CaAgBr3 in R3c, no. 161 was studied in r2SCAN+rVV10, where its ρ_calc equals 4.42 g cm⁻³, its E_hull (compound itself excluded from the hull) equals 21 meV/atom and its cohesive energy of the solid equals 3.50 eV atom⁻¹.

Within r2SCAN meta-GGA, Sc2CuGe2 in C2/m, no. 12 is found to have a total magnetic moment per atom of 0.08 μ_B/atom.